In2Al2P3As in #115 by SevenNet-l3i5 (machine-learned potential) -> formation energy -0.41 eV/atom
Ag4CaSb2 in R-3m by HSE06 -> formation energy -0.35 eV/atom